| compound | case | functional | strain energy per atom [meV/atom] | mean biaxial stress (tension positive) [GPa] |
|---|---|---|---|---|
| rhombohedral Sb | biaxially strained by -1% in the (10-10) plane | PET-OMat-S (machine-learned potential) | 0.964 | -0.493 |